r2SCAN run on VMoRhIr (Pmmm, no. 47) finished: g(EF) = 0.79 per eV per atom
r2SCAN run on La3Mg2Zn (P4/mmm, no. 123) finished: g(EF) = 0.97 per eV per atom
r2SCAN run on GdRh3 (P63/mmc, no. 194) finished: g(EF) = 0.83 per eV per atom
r2SCAN run on Hf2W4Al3C3 (C2/c, no. 15) finished: g(EF) = 0.41 per eV per atom
r2SCAN run on Sr5Ca6La (Immm) finished: g(EF) = 0.85 per eV per atom
r2SCAN+rVV10 run on In10RhS10 (Pbam, no. 55) finished: g(EF) = 0.040 per eV per atom
r2SCAN run on La5Ag3 (P4/mmm, no. 123) finished: g(EF) = 0.99 per eV per atom
r2SCAN run on Sr2Ag5In4 (Fmmm, no. 69) finished: g(EF) = 0.38 per eV per atom